DFT results

SbAsN<sub>2</sub>O<sub>2</sub> in P1 | PBEsol | mean atomic volume: 17 Å^3/atom
ZrSn<sub>2</sub>S<sub>4</sub>Se<sub>2</sub> in Cm | rVV10 | bulk modulus B<sub>0</sub>: 34 GPa